Simulation summary

1L ZrSe₂ contacted by PdTe₂
functional: r2SCAN+rVV10 with HSE06 band edges
remark: this method failed a lab check: a barrier's change between two contacts, against spectra
electron barrier: 0.263 eV
hole barrier: 0.779 eV

TiIr on top of InGaAs₂(110)
functional: r2SCAN with HSE06 band edges
remark: this method failed its lab check
electron barrier: -0.37 eV
hole barrier: 0.89 eV

film of rhombohedral Bi(01-12) on cubic MgTe₂(110)
functional: r2SCAN+rVV10 with HSE06 band edges
remark: this method failed a lab check: a barrier's change between two metals on one substrate
electron barrier: 1.03 eV
hole barrier: 0.71 eV

PtGa₂ on top of GaN(0001)
functional: r2SCAN with HSE06 band edges
remark: this method failed its lab check
electron barrier: 0.89 eV
hole barrier: 2.27 eV

ErPt2 on 4H-SiC(0001)
functional: r2SCAN with HSE06 band edges
remark: this method failed its lab check; 4f levels left out
electron barrier: 1.60 eV
hole barrier: 1.53 eV

film of orthorhombic ScSi(001) on rhombohedral NaHF₂(01-12)
functional: r2SCAN+rVV10 with HSE06 band edges
remark: this method failed a lab check: a barrier's change between two metals on one substrate
electron barrier: 1.18 eV
hole barrier: 8.23 eV

baddeleyite-structured HfO₂(111) with a K(110) overlayer
functional: r2SCAN+rVV10 with HSE06 band edges
electron barrier: 0.49 eV

Sm₀.₉Si₀.₁O₁.₅₅ deposited on 4H-SiC
functional: r2SCAN with hybrid band edges
remark: a learned potential made the glass; this method failed a lab check: barrier for electrons; 4f levels left out
electron barrier: 0.27 eV

film of orthorhombic IrGe(001) on monoclinic GdNbO₄(010)
functional: r2SCAN+rVV10 with HSE06 band edges
remark: this method failed a lab check: a barrier's change between two metals on one substrate; 4f levels left out
electron barrier: 0.90 eV
hole barrier: 4.29 eV

P-3m1 Ta2C(0001) on P63mc ZnO(10-10)
functional: r2SCAN+rVV10 with HSE06 band edges
remark: this method failed a lab check: a barrier's change between two metals on one substrate
electron barrier: -0.06 eV
hole barrier: 2.58 eV

ZrMo₂ on top of Si(100)
functional: r2SCAN with HSE06 band edges
remark: this method failed its lab check
electron barrier: 0.31 eV
hole barrier: 0.81 eV

CuAlO₂(01−12) with a CuPd(110) overlayer
functional: r2SCAN+rVV10 with HSE06 band edges
electron barrier: 1.87 eV

ScSb on top of ZnO(0001)
functional: r2SCAN with HSE06 band edges
remark: this method failed its lab check
electron barrier: -1.02 eV
hole barrier: 3.51 eV

HfGe on top of InAlAs₂(110)
functional: r2SCAN with HSE06 band edges
remark: this method failed its lab check
electron barrier: 0.27 eV
hole barrier: 1.09 eV

TaV2 on 4H-SiC(0001)
functional: r2SCAN with HSE06 band edges
remark: this method failed its lab check
electron barrier: 1.40 eV
hole barrier: 1.73 eV

Ta₀.₆Al₀.₄O₁.₈N₀.₂ deposited on 4H-SiC
functional: r2SCAN with hybrid band edges
remark: a learned potential made the glass; this method failed a lab check: barrier for electrons
electron barrier: 0.389 eV

Ti₀.₉Sr₀.₁O₁.₉ deposited on GaN
functional: r2SCAN with hybrid band edges
remark: a learned potential made the glass; this method failed a lab check: barrier for electrons
electron barrier: 0.628 eV

Fd-3m LaRh2(100) on P63mc ZnO(11-20)
functional: r2SCAN+rVV10 with HSE06 band edges
remark: this method failed a lab check: a barrier's change between two metals on one substrate
electron barrier: -0.11 eV
hole barrier: 2.63 eV

polar orthorhombic hafnia-structured ZrO₂(110) with a Nb(110) overlayer
functional: r2SCAN+rVV10 with HSE06 band edges
electron barrier: 1.48 eV

BaO-terminated BaTiO₃(001) with a Pd(111) overlayer
functional: r2SCAN+rVV10 with HSE06 band edges
electron barrier: 2.27 eV

I4/mmm VNi3(112) on R-3c Ga2O3(0001)
functional: r2SCAN+rVV10 with HSE06 band edges
remark: this method failed a lab check: a barrier's change between two metals on one substrate
electron barrier: 1.16 eV
hole barrier: 3.48 eV

Yb on top of diamond(111)
functional: r2SCAN with HSE06 band edges
remark: this method failed its lab check
electron barrier: 4.00 eV
hole barrier: 1.30 eV

film of orthorhombic Cu₃Sn(100) on cubic BAs(110)
functional: r2SCAN+rVV10 with HSE06 band edges
remark: this method failed a lab check: a barrier's change between two metals on one substrate
electron barrier: 1.34 eV
hole barrier: 0.41 eV

V3Ge on Si(111)
functional: r2SCAN with HSE06 band edges
electron barrier: 0.45 eV
hole barrier: 0.67 eV